Simulation summary

NaMn2Ge2 [I4/mmm] by r2SCAN meta-GGA -> atomic volume 18.8 Å³/atom
Bi₃LuSr₃ [R3c] by HSE06 hybrid DFT -> computed lowest direct bandgap 1.09 eV
MnP-type WP [Pnma] by the RPA on formation and cohesion (on r2SCAN's orbitals) -> formation energy in the random phase approximation -0.39 eV/atom, RPA cohesive energy 6.27 eV/atom
P₄Sn₃ [P-43m] by r2SCAN meta-GGA -> formation energy 0.03 eV/atom
DyMg₂Rh₃ [P-3m1] by phonons alone in r2SCAN, at 300 K -> electron mean free path λ at 300 K (r2SCAN) 18.6 nm
BeN₂Zr [P3m1], (11-20) face by r2SCAN meta-GGA -> specific surface energy 1.38 J/m2
Sc₃Si₅ [Fdd2] by r2SCAN meta-GGA -> magnetic moment 0.00 μB per atom
Hg₃SSe₂ [C2] by r2SCAN+rVV10 -> shear elastic modulus 14 GPa, modulus of elasticity 36 GPa
AgAs₂GaP₂Si₂ [P-4] by r2SCAN meta-GGA -> signed distance to the hull of all other phases (positive above) 32 meV per atom
Ba₃O₄Pd [Immm] by r2SCAN+rVV10 -> formation energy -2.41 eV/atom
As₂Be₃Li₃P [Cmme] by Boltzmann equation in r2SCAN -> proportion of κL due to wave-like phonon tunnelling at 300 K (Boltzmann equation, r2SCAN) 7.87 %, ratio of the largest to the smallest principal lattice thermal conductivity at 300 K calculated with r2SCAN 2, r2SCAN phonon thermal conductivity κph in the direction of poorest heat conduction at 300 K 3.00 W/(m·K), mean phonon Γ/ω (r2SCAN, 300 K) 3.2 %, average κL at 300 K (BTE, r2SCAN) 4.51 W/(m·K)
AgCsF₂ [P4/mmm] by HSE06 hybrid DFT (remark: or more) -> HSE06-calculated hole mass mh along the highest-mass direction 50 m_0
CaCoN₂Sr [C2/m] by r2SCAN meta-GGA -> crystal density 4.17 g/cm^3, signed distance to the hull of all other phases (positive above) 42 meV per atom, cohesion energy 4.35 eV/atom
As₃Co₄Mn₄Sb [P-43m] by r2SCAN meta-GGA -> fully quasi-harmonic mean linear thermal expansivity at T = 300 K computed with r2SCAN 13.8 ×10⁻⁶ K⁻¹, fraction of the positive contribution to thermal expansion canceled by modes with negative Grüneisen parameters at 300 K (r2SCAN) 0.00 %, estimated high-T (∂P/∂T)_V from r2SCAN 4.51 MPa/K
MoO2 [P63/mmc], (0001) surface by r2SCAN+D4 -> specific surface energy 0.18 J/m2
As₄Cd₂SiSn [I-4] by r2SCAN+rVV10 -> magnetic moment 0.00 μB per atom
In₂P₃S₁₂Tl [C2] by r2SCAN, static, by perturbation theory -> max. static d_eff (all polarizations parallel) 59.43 pm/V, static Kurtz–Perry effective NLO coefficient dKP 43.33 pm/V
B₁₂Pa [P6₃/mmc], (21-30) face by r2SCAN meta-GGA -> specific surface energy 2.46 J/m2
AuBa₂P [Cmcm] by Boltzmann equation in r2SCAN+rVV10 (remark: without scattering by electrons) -> κph anisotropy ratio (max/min, 300 K, r2SCAN-BTE) 3.86, lattice thermal conductivity along the least conductive direction at 300 K (BTE, r2SCAN) 0.60 W/(m·K), average κL at 300 K (BTE, r2SCAN) 1.65 W/(m·K)
NaCl-type BiLu, start: PBEsol by G0W0@PBEsol -> PBEsol+G0W0 quasiparticle lifetime of electrons 2 eV above the Fermi level 17.0 fs, hot-electron inelastic scattering length at 2 eV by G0W0 starting from PBEsol 9.6 nm, hole lifetime at 2 eV (G0W0 on PBEsol) 8.8 fs, hot-hole inelastic scattering length at 2 eV by G0W0 starting from PBEsol 3.9 nm, hot-electron inelastic scattering length at 5 eV by G0W0 starting from PBEsol 1.9 nm
MoTcV₂ [Fm-3m] by r2SCAN meta-GGA -> bulk modulus B0 256 GPa
MgSnO2F2 [Pca21] by r2SCAN meta-GGA -> crystal density 5.11 g/cm^3, signed distance to the hull of all other phases (positive above) 90 meV per atom, cohesion energy 4.83 eV/atom
FMg₃N₃Ta [Pm-3m] by r2SCAN meta-GGA -> polarization-dependent reflectance difference (633 nm) 0 points, average interband ε2 from 800 to 2500 nm 1.2, average 700–1350 nm optical absorption per particle volume for a small spherical nanoparticle in water 40.8 μm² per μm³, average 400–700 nm optical absorption per particle volume for a small spherical nanoparticle in water 15.0 μm² per μm³
NaBaMgGaSe4 [I-4] by DFT (PBEsol) -> atomic volume 26.6 Å³/atom
Be₄Fe₃O₂₄Si₆Zn₅ [P1] by r2SCAN+U -> atomic volume 11.2 Å³/atom
Cs2AgVTe4 [Fddd], temperature: 300 by Boltzmann equation in PET-OMAD, on a structure that the potential relaxed and DFT didn't -> Tr(κL)/3 at 300 K (BTE, ML interatomic potential) 0.24 W/(m·K), lattice thermal conductivity (LTC) along the highest-LTC direction, MLFF-based BTE, 300 K 0.36 W/(m·K), lowest principal lattice thermal conductivity (LTC) at 300 K from a phonon BTE calculation with a machine learning potential (MLP) 0.17 W/(m·K), ratio of maximum to minimum directional lattice thermal conductivity at 300 K from the Boltzmann transport equation with a machine learning interatomic potential 2.20, orientation-averaged phonon thermal conductivity at 300 K excluding phonon-isotope scattering (BTE with MLIP force constants) 0.25 W/(m·K), MLIP-predicted mean relative line width of the phonon modes at 300 K from the Peierls-Boltzmann equation 7.60 %
Sb₂SiTe₄ [R-3m] by HSE06+D3 -> formation energy -0.03 eV/atom
Au₃H₂Pt [Cmcm] by r2SCAN+D4 -> computed electronic band gap 0.00 eV
Ba₃CeSe₇ [Imm2] by r2SCAN's bands fitted to HSE06's (with spin-orbit coupling) -> bandgap of the input band structure (HSE06 with SOC) 1.58 eV
Ba₂IrO₆Sc [Fm-3m] by r2SCAN meta-GGA -> magnetic moment 0.20 μB per atom
BiLiS₂ [I4₁/amd], (1 0 1) face by r2SCAN meta-GGA -> specific surface energy 0.29 J/m2
Cu₃Zn [Pm-3m], (1 0 0) face by r2SCAN meta-GGA -> specific surface energy 1.62 J/m2